According to PBE+D3(BJ), Sb2SSeTe (R3m) has a calculated band gap of 0.5 eV. According to HSE06@PBE, hexagonal ordered Si0.5Ge0.5 (P6_3mc) has a calculated band gap of 0.9 eV. Experiment gives Si0.5Ge0.5 (alloy, amorphous) an optical gap of 1.45 eV (film, hydrogenated a-Si,Ge:H, about 50 at.% Ge, glow discharge, Tauc plot).